At the r2SCAN+rVV10 level, a surface Ta atom (bonded to 10 Ta, and to Cl and Ta of the adsorbate; 0.1 Å above the adsorbate-free surface's top heavy atom; one of 2 alike) beside reacted TaCl5 (split into Cl3Ta (on Ta) and 2 × Cl (on Ta)) on clean Ta(110) (surface coverage 0.81 nm⁻²) (remark: other products may be lower) shows a shortest Ta-Ta bond distance of 2.77 angstrom, a max. Ta-Ta bond distance of 3.42 angstrom, a distance from surface Ta to the bonded Cl atom of the adsorbate of 2.59 angstrom and a length of the Ta–Ta bond to the adsorbate of 3.00 angstrom.

According to rev-vdW-DF2, a bilayer of GaSe-type GaInS2 (S-In-Ga-S from the bottom) on PtSe2 in AbC AccA stacking (bottom-up stacking notation, uppercase anions, strained into a commensurate 1×1 cell) (remark: not checked against measurements; sensitive to the choice of valence shells) has an interlayer distance between facing atomic planes of 2.937 angstrom.

At the r2SCAN level, substitutional aluminum on an titanium site in a-Ti₃₅Al₁₅N₅₀ (site-averaged) (remark: not checked against measurements; a learned potential made the glass; sites were chosen for an easy hop of the host's atom) shows a vacancy binding energy, Eb, with a neighbouring Ti vacancy (positive if attractive) of -0.03 eV and an activation energy offset from titanium self-diffusion by vacancy hopping (migration energy difference minus vacancy binding energy) of -0.24 eV.

At the TASK level, interstitial Si near the interface of Si4O5N2 on Si(001) (0.3 Å into the amorphous Si4O5N2 from interface 1, bonded to 1 N + 3 Si at charge +2, bonded to 1 O + 2 Si at charge -2) (remark: one site in one model; one charge is only metastable; includes a wider rearrangement of the stack; the defect moves or rebonds away from this site; not converged with the cell's size; the same calculation in HSE06 missed its lab check) shows a thermodynamic charge-state transition energy (+2/+1) from the top of the silicon valence band of -0.04 eV, a thermodynamic charge-state transition energy (+2/0) from the top of the silicon valence band of -0.66 eV and a thermodynamic charge-state transition energy (+1/0) from the top of the silicon valence band of -1.27 eV.